formula, space group, system, functional, remark, result
"P-3m1 hexagonal La2O3 (10-10) film, free-standing, 4 cation layers", -, "indexed using lattice parameters 3.9, 3.9 and 6.1 Å, 2×1 simulation cell, 5 H2O per 48 Å² added to each of the two surfaces", r2SCAN+rVV10, the same calculation in HSE06 missed its lab check; sensitive to the arrangement of H; the k-mesh can miss a band edge, bulk-referenced ionization potential (average of the two surfaces) 5.51 eV
the reaction SiH3N(CH3)2* → N(CH3)2* + SiH3* on Si-terminated C54-TiSi2(111) precovered with 5.9 I per nm², -, 1.36 nm² cell, RPBE//rev-vdW-DF2, "an adsorbed state may be short-lived; the layer has a lower arrangement that the search missed; the surface itself rearranges; the reactant is unbound in this method, so this means little", activation energy (Ea) relative to the adsorbed reactant state 1.51 eV
"boron- and yttrium-codoped wurtzite AlN, with 4.17% and 4.17% of cation sites occupied, respectively", -, "zero external stress, single Al44B2Y2N48 SQS cell, concerted ferroelectric switching via layered hexagonal geometry", r2SCAN, the same calculation in r2SCAN+rVV10 missed its lab check; real films switch at far lower fields, "Ec (intrinsic, max. path slope, forward) 33.2 MV/cm; intrinsic coercive field for backward switching, from the steepest slope of the energy path 34.7 MV/cm"
SiH3SiH2 adsorbed on Si-terminated IrSi(011) (axes b < a < c) precovered with 7.6 Si per nm², -, in-plane cell area 1.57 nm², rev-vdW-DF2, -, net Bader charge of the adsorbate 0.10 e; work-function difference between the surface with and without the adsorbate -0.08 eV; harmonic ν_max of the adsorbate 2152 cm^-1
vacant O site near the interface of orthorhombic-phase Hf0.5Zr0.5O2(100) on amorphous Al2O3, -, "depth 2.1 Å into o-Hf0.5Zr0.5O2 measured from interface 2, 1 Hf + 2 Zr coordination", HSE06, one site in one model; a metastable level; this method missed its lab check, "position of the 0/-1 level above the valence-band top of orthorhombic Hf0.5Zr0.5O2 5.14 eV; ε(0/-1) below the CBM of orthorhombic Hf0.5Zr0.5O2 0.43 eV; (0/-1) charge transition level above the VBM of amorphous Al2O3 4.62 eV; EC − Et (0/-1, a-Al2O3) 0.81 eV; position of the -1/-2 level above the valence-band top of orthorhombic Hf0.5Zr0.5O2 5.04 eV; ε(-1/-2) below the CBM of orthorhombic Hf0.5Zr0.5O2 0.52 eV"
corundum (aluminium oxide), -, "defect pair of a C-on-O substitution and a F-on-O substitution, charge -3, atom: Al with 1 F at 1.89 Å, 2 O at 1.89 to 1.96 Å and 1 C at 2.07 Å, part of the defect", PBEsol ΔSCF on r2SCAN geometries, "such values missed their lab check, which had only other elements", ΔBE(Al 2p) vs. defect-free bulk -2.56 eV
wurtzite aluminium nitride, P6_3mc, "Al self-interstitial, overall spin moment 1 μB when the defect charge is 0, 0 μB when it is -1, metastable arrangement when it is -1", DD-r2SCAN, such values missed their lab check, "Franck–Condon relaxation energy in charge state 0 after a vertical transition from charge state -1 0.90 eV; Huang–Rhys factor for lattice relaxation after the charge-state change -1 → 0, evaluated in charge state 0 18; effective vibrational energy ħΩ of the charge 0 state along the 0/-1 configuration coordinate 43 meV; Franck–Condon relaxation energy in charge state -1 after a vertical transition from charge state 0 0.79 eV; Huang–Rhys factor for lattice relaxation after the charge-state change 0 → -1, evaluated in charge state -1 16; effective vibrational energy ħΩ of the charge -1 state along the 0/-1 configuration coordinate 42 meV"
monoclinic HfO2, P21/c, "W on Hf's site next to a vacancy of Hf, net spin 0 μB at charge 0 and 1 μB at charge -1", HSE06, one charge is never the lowest (negative U), ε(0/−) − Ev 1.52 eV; Ec − ε(0/−) 4.20 eV